Calculated properties

When gaseous SnH3(OH) (name: trihydrido(hydroxo)tin) is calculated with G0W0@ωB97X-D3(BJ)//ωB97X-D3(BJ) (remark: not checked against measurements), the ionisation energy of occupied level 2, counted from the highest, degenerate levels grouped is 11.8 eV, the ionisation energy of occupied level 3, counted from the highest, degenerate levels grouped is 12.6 eV, the ionisation energy of occupied level 4, counted from the highest, degenerate levels grouped is 12.7 eV, the ionisation energy of occupied level 5, counted from the highest, degenerate levels grouped is 15.5 eV, the ionisation energy of occupied level 6, counted from the highest, degenerate levels grouped is 17.9 eV and the ionisation energy of occupied level 7, counted from the highest, degenerate levels grouped is 30.1 eV.